Compound & Space group & System & Theory & Remark & Relative enthalpy ΔH vs. the P42/mnm polymorph [meV atom⁻¹] \\
\hline
CSe$_{2}$ & Pa-3 & at 3 GPa & GAM & doubtful: it includes the strain energy of another functional's geometry & -12.68 \\